Simulation summary

We ran r2SCAN+rVV10 on the band of the scissor of AsH2 bonded to Si (one mode per cell) at the reacting site after the step AsH3(g) → AsH2* + H* (at the two atoms of one dimer (bare Si and bare Sn)) on clean Si(001)-2×1 (2.4 nm² cell) (remark: not checked against measurements; the product may have lower forms) and found that its infrared intensity (per cell, field normal to the surface) is 0.3 km/mol.
We ran HSE06 ΔSCF on r2SCAN+rVV10 geometries on a C atom (in C2H5; bonded to 2 H and C, and to Si of the surface) of reacted ZnEt2 (split into C2H5Zn (on C and Si) and C2H5 (on Si)) on 4H-SiC (11-20), clean (at a coverage of 0.93/nm²) (remark: its lab check passed, but had no case like this; other products may be lower) and found that its core-level C 1s binding energy (from the vacuum level of the adsorbate-free surface, calibrated to one measured line) is 289.03 eV and its core-level C 1s binding-energy shift (relative to the substrate's own line) is 1.14 eV.
When Al(CH3)Cl on the Al-terminated (110) surface of Al3Ta precovered with 9.3 C/nm² (supercell area of 1.4 nm²) is calculated with rev-vdW-DF2 (remark: the surface itself rearranges; the layer rearranges into a higher form than its reference, and a lower one may exist; an adsorbed state may be short-lived; the layer has a lower arrangement that the search missed; the search may have missed a lower arrangement of the layer; may include a further rebuilding of the surface), the shortest bond from adsorbate Al to surface Ta is 2.74 Å, the shortest bond from adsorbate Cl to surface Al is 2.35 Å, the Al-C bond length within the adsorbate is 1.96 Å, the C-H bond length within the adsorbate is 1.10 Å and the Al-Cl bond length within the adsorbate is 2.52 Å.
We ran PBEsol ΔSCF on r2SCAN+rVV10 geometries on a surface Hf atom (bonded to 6 O, and to O of the adsorbate; 1.8 Å below the adsorbate-free surface's top heavy atom) beside the adsorbed product of the step O-Ta(NtBu)(NEt2)2* + H2O → O-Ta(NtBu)(NEt2)(OH)* + HNEt2 (earlier: Ta(NtBu)(NEt2)3 binds at O-H and loses NEt2 as HNEt2) on surface-hydroxylated m-HfO2(-111) (2.3 OH_t and 2.3 OH_br per nm²) (at a coverage of 0.76/nm²) (remark: its lab check passed, but had no case like this; its calibration, in a metal, may not carry over; the product may have lower forms; less sure for a transition metal in a compound) and found that its core-level Hf 4f7/2 binding energy (from the vacuum level of the adsorbate-free surface, calibrated to one measured line) is 21.04 eV.